Calculated properties

Zr₄ZnGa in I422, neutral zinc interstitial, 24-atom supercell, elemental reference states | r2SCAN+rVV10+SOC (remark: doubtful: it includes the strain energy of another functional's geometry) | formation enthalpy: 1.9 eV
CaF₂ in P-62m, neutral hydrogen interstitial, supercell of 27 atoms, under fluorine-rich conditions | r2SCAN+D3(BJ) | formation enthalpy: 3.1 eV
GaSF, neutral sulfur-site vacancy in a sheet, 48-atom supercell, elemental reference states | HSE06 | formation enthalpy: 3.6 eV
Sc₆Ga₂O in Fm-3m | vdW-DF3-opt2 | electronic DOS in a window of about ±0.4 eV centered on the Fermi energy: 1.003 states/eV per atom